| Compound | System | Functional | Remark | Instantaneous separation r between the projectile and its nearest neighbour at 59.4 fs [Å] | Instantaneous separation r between the projectile and its nearest neighbour at 75.9 fs [Å] | Instantaneous separation r between the projectile and its nearest neighbour at 153.5 fs [Å] | Instantaneous separation r between the projectile and its nearest neighbour at 278.4 fs [Å] | Instantaneous separation r between the projectile and its nearest neighbour at 422.4 fs [Å] | Instantaneous separation r between the projectile and its nearest neighbour at 509.4 fs [Å] |
|---|---|---|---|---|---|---|---|---|---|
| p(2×2) asymmetric-dimer model of clean Si(100) | one impact of a neutral 25 eV Xe atom, incident along the normal, aimed at a point 0.1 Å from the highest Si atom, on a line that passes 0.10 Å from Si at the top and 1.82 Å from Si 1.4 Å below the top, slab at 0 K, depths below the host's highest atom, negative above it | r²SCAN molecular dynamics | one trajectory, not a mean | 2.35 | 2.96 | 2.73 | 2.73 | 3.40 | 4.03 |